Within PET-OMat-S (machine-learned potential), Al3Zr3C5 [P63/mmc] is found to have a formation energy of -0.6 eV/atom.
A sheet of FeAlP2S6 (uniaxial strain εxx = -2.4%, x ∥ shortest lattice vector) was studied in PBEsol, where its electron affinity equals 4.3 eV.